Q: What does rev-vdW-DF2 give for WMoO6 [Pm] (-2% biaxial strain parallel to (001))?
A: The maximum distance from Mo to its first-shell neighbors is 2.028 angstrom and the strain along the (001) plane normal is 3.422 %.

Task: estimate the PBE+D3(BJ) result for WMoS2Se2 [Pm] (-1.5% biaxial strain parallel to (001)).
Answer: maximum distance from Mo to its first-shell neighbors 2.522 angstrom and strain along the (001) plane normal 0.571 %

Task: estimate the GGA-PBEsol result for MoCr3O8 [P2/m] (-1.6% uniaxial strain along [001]).
Answer: maximum distance from Mo to its first-shell neighbors 1.997 angstrom and ⟨ε⊥⟩ 0.594 %

Q: What does GGA-PBE give for WMoN2 [Pnnm] (+1.6% biaxial strain in the (001) plane)?
A: The maximum distance from Mo to its first-shell neighbors is 2.208 angstrom and the strain along the (001) plane normal is -1.152 %.